Calculated properties

Crystal	Space group	Functional	Result
tetragonal Fe3Rh12Ru	P4/mmm, no. 123	r²SCAN	average Bader volume of Fe 9.9 Å³; average Bader volume of Ru 13.3 Å³; average Bader volume of Rh 14.4 Å³
triclinic C16H12Cl3NO3	P-1, no. 2	r2SCAN+rVV10	average Bader volume of C 9.7 Å³; average Bader volume of H 6.2 Å³; average Bader volume of O 17.0 Å³; average Bader volume of N 11.4 Å³; average Bader volume of Cl 30.4 Å³
rhombohedral C2Li2O6Zn	R-3, no. 148	r²SCAN	average Bader volume of Li 3.2 Å³; average Bader volume of Zn 8.6 Å³; average Bader volume of C 2.8 Å³; average Bader volume of O 13.2 Å³
tetragonal Si3Ta4V	I4/mcm, no. 140	r²SCAN	average Bader volume of Ta 14.9 Å³; average Bader volume of V 10.8 Å³; average Bader volume of Si 16.8 Å³
trigonal BaBr6NaNp	P-31c, no. 163	r2SCAN+U	average Bader volume of Na 9.7 Å³; average Bader volume of Ba 29.6 Å³; average Bader volume of Np 22.2 Å³; average Bader volume of Br 44.9 Å³
orthorhombic Au3MgSn	Pmmn, no. 59	r²SCAN	average Bader volume of Mg 5.9 Å³; average Bader volume of Au 23.9 Å³; average Bader volume of Sn 22.4 Å³
hexagonal InN2SSc4	P-6m2, no. 187	r²SCAN	average Bader volume of Sc 10.4 Å³; average Bader volume of In 32.1 Å³; average Bader volume of N 15.3 Å³; average Bader volume of S 22.0 Å³
tetragonal B2Mg2NiRh5	P4/mbm, no. 127	r²SCAN	average Bader volume of Mg 5.2 Å³; average Bader volume of Ni 11.1 Å³; average Bader volume of Rh 17.7 Å³; average Bader volume of B 7.2 Å³
cubic BIn2Pd6	Fm-3m, no. 225	r²SCAN	average Bader volume of Pd 16.5 Å³; average Bader volume of In 15.6 Å³; average Bader volume of B 5.8 Å³
orthorhombic Cl2HK3	Immm, no. 71	r2SCAN+rVV10	average Bader volume of K 22.5 Å³; average Bader volume of H 24.8 Å³; average Bader volume of Cl 38.2 Å³
orthorhombic CuSY3	Pnma, no. 62	r²SCAN	average Bader volume of Y 20.1 Å³; average Bader volume of Cu 34.9 Å³; average Bader volume of S 26.8 Å³
triclinic C22H34MnN6O12	P-1, no. 2	r2SCAN+rVV10	average Bader volume of N 12.7 Å³; average Bader volume of H 4.5 Å³; average Bader volume of Mn 10.2 Å³; average Bader volume of C 8.5 Å³; average Bader volume of O 17.5 Å³
orthorhombic Au2Ca5Ir	Pbam, no. 55	r²SCAN	average Bader volume of Ca 15.7 Å³; average Bader volume of Ir 47.4 Å³; average Bader volume of Au 44.2 Å³
orthorhombic AgI4NaSn	Imma, no. 74	r2SCAN+rVV10	average Bader volume of Na 9.9 Å³; average Bader volume of Ag 25.7 Å³; average Bader volume of Sn 25.4 Å³; average Bader volume of I 49.9 Å³
orthorhombic AgAu8Cu2	Cmmm, no. 65	r²SCAN	average Bader volume of Cu 10.9 Å³; average Bader volume of Ag 14.8 Å³; average Bader volume of Au 18.9 Å³
tetragonal CCuMnSc2	P4/mmm, no. 123	r²SCAN	average Bader volume of Sc 11.2 Å³; average Bader volume of Mn 15.7 Å³; average Bader volume of Cu 25.5 Å³; average Bader volume of C 14.1 Å³
tetragonal Ga9ScY2	P4/mmm, no. 123	r²SCAN	average Bader volume of Y 15.1 Å³; average Bader volume of Sc 11.5 Å³; average Bader volume of Ga 20.0 Å³
tetragonal CeNiSi	I41md, no. 109	r²SCAN	average Bader volume of Ce 20.1 Å³; average Bader volume of Ni 17.0 Å³; average Bader volume of Si 19.5 Å³
tetragonal AlInSc2	I4/mmm, no. 139	r²SCAN	average Bader volume of Sc 13.3 Å³; average Bader volume of In 30.7 Å³; average Bader volume of Al 25.9 Å³
monoclinic NiSb2F8·6H2O	P21/c, no. 14	r2SCAN+U+rVV10	average Bader volume of Ni 9.0 Å³; average Bader volume of Sb 18.6 Å³; average Bader volume of O 16.1 Å³; average Bader volume of H 1.6 Å³; average Bader volume of F 14.7 Å³
tetragonal Sc5Si2Te	I4/mcm, no. 140	r²SCAN	average Bader volume of Sc 13.8 Å³; average Bader volume of Si 28.4 Å³; average Bader volume of Te 37.9 Å³
rhombohedral C2InNaO6	R-3, no. 148	r²SCAN	average Bader volume of Na 8.2 Å³; average Bader volume of In 11.5 Å³; average Bader volume of C 3.1 Å³; average Bader volume of O 14.3 Å³
SrRuP	P4/nmm	r2SCAN+rVV10	average Bader volume of Sr 30.9 Å³; average Bader volume of Ru 16.7 Å³; average Bader volume of P 24.1 Å³
trigonal Br6InRbZr	P-31c, no. 163	r2SCAN+rVV10	average Bader volume of Rb 29.3 Å³; average Bader volume of In 31.6 Å³; average Bader volume of Zr 12.8 Å³; average Bader volume of Br 41.6 Å³
tetragonal GaIrNbNi	I-4m2, no. 119	r²SCAN	average Bader volume of Nb 12.5 Å³; average Bader volume of Ni 12.1 Å³; average Bader volume of Ir 20.0 Å³; average Bader volume of Ga 12.3 Å³
monoclinic Al9Rh2	P21/c, no. 14	r²SCAN	average Bader volume of Rh 37.0 Å³; average Bader volume of Al 11.3 Å³
cubic Pd2RhSb	F-43m, no. 216	r²SCAN	average Bader volume of Pd 15.3 Å³; average Bader volume of Rh 15.9 Å³; average Bader volume of Sb 16.9 Å³
orthorhombic Ag5Mg	Amm2, no. 38	r²SCAN	average Bader volume of Mg 6.4 Å³; average Bader volume of Ag 19.7 Å³
Ca2Ir	I4/mcm	r²SCAN	average Bader volume of Ca 16.7 Å³; average Bader volume of Ir 42.0 Å³
lammerite-beta (Cu3(AsO4)2)	P21/c	r2SCAN+U	average Bader volume of Cu 10.1 Å³; average Bader volume of As 7.5 Å³; average Bader volume of O 13.7 Å³
cubic B6Ce2Ni21	Fm-3m, no. 225	r²SCAN	average Bader volume of Ce 16.1 Å³; average Bader volume of Ni 10.5 Å³; average Bader volume of B 7.5 Å³
monoclinic NaO8PdS2	C2/m, no. 12	r²SCAN	average Bader volume of Na 9.0 Å³; average Bader volume of Pd 12.4 Å³; average Bader volume of S 3.7 Å³; average Bader volume of O 15.1 Å³